{"compound": "a free-standing (-111) film of 5 cation layers cut from monoclinic (P21/c) ZrO2", "system": "2×1 cell, bare", "method": "r2SCAN+rVV10", "remark": "not checked against measurements", "effective coordination number (ECN) in cation layer 1 from the surface, top and bottom averaged": 5.8, "effective coordination number (ECN) in cation layer 2 from the surface, top and bottom averaged": 6.8, "effective coordination number (ECN) in cation layer 3 from the surface, top and bottom averaged": 6.7}
{"compound": "free-standing (111) slab of polar orthorhombic (Pca21) HfO₂ with 5 cation layers", "system": "polar axis c, 1×2 cell, with 1 × (OH⁻ added on the positive face and H⁺ added on the negative face) per 90 Å² cell", "method": "r2SCAN+rVV10", "remark": "not checked against measurements", "layer-resolved ECoN, cation layer 1 from the positive (P+) polar surface": 5.9, "layer-resolved ECoN, cation layer 2 from the positive (P+) polar surface": 6.7, "layer-resolved ECoN, cation layer 3 from the positive (P+) polar surface": 6.8, "layer-resolved ECoN, cation layer 4 from the positive (P+) polar surface": 6.8, "layer-resolved ECoN, cation layer 5 from the positive (P+) polar surface": 5.8}
{"compound": "free-standing (111) slab of polar orthorhombic (Pca21) Hf₀.₅Zr₀.₅O₂ with 3 cation layers", "system": "polar axis c, Hf and Zr in alternate planes, bare", "method": "r2SCAN+rVV10", "remark": "not checked against measurements", "layer-resolved ECoN, cation layer 1 from the positive (P+) polar surface": 5.5, "layer-resolved ECoN, cation layer 2 from the positive (P+) polar surface": 6.7, "layer-resolved ECoN, cation layer 3 from the positive (P+) polar surface": 5.7}